Simulation summary

* wurtzite AlN (space group P63mc), Ge on Al's site next to Hf on Al's site, charge -1, spin 1/2, about Cs symmetry, nucleus: Al with 4 N at 1.87 to 1.90 Å, 3.01 Å from the atom with the most spin, mean of 2 alike: PBEsol on HSE06 geometries (remark: the isotropic part lacks core polarization) isotropic ²⁷Al HFCC 10.0 MHz, b(²⁷Al) = (A<sub>∥</sub> − A<sub>iso</sub>)/2 1.41 MHz
* alpha-Al<sub>2</sub>O<sub>3</sub>, Na at the Al position, charge +1, spin 3/2, about C3 symmetry, nucleus: Al with 6 O at 1.78 to 2.03 Å, 1.96 Å from the atom with the most spin, mean of 3 alike: hybrid DFT (HSE06) (remark: the ground state is unsure; the isotropic part lacks core polarization) isotropic ²⁷Al HFCC -5.31 MHz, b(²⁷Al) = (A<sub>∥</sub> − A<sub>iso</sub>)/2 0.31 MHz